DFT results

At the DFT (r2SCAN) level, lithium hexafluorotitanate (space group P3̄1m) ([0001]–[11̄00] shear strain: +2.25%) shows a theoretical lowest direct bandgap of 5.319 eV.